Computed values

r2SCAN+rVV10 gives a C atom (in C3H6O2; bonded to 2 H and 2 C) of reacted EtCOOH (turned into C4H9O2 (with CH3 from the slab, on Si)) on amorphous SiO2 (OSiMe3: 2.1 nm⁻², OH: 2.1 nm⁻²) (adsorption density 0.69 nm⁻²) (remark: one small patch, and a learned potential made the glass; the surface is metastable, as it has a lower form; other products may be lower) a carbon–hydrogen bond length of 1.09 Å, a shortest C-C bond distance of 1.52 Å, a largest bond length d(C–C) of 1.53 Å and a vertical offset Δz from the highest non-H atom of the pre-adsorption surface of 0.1 Å.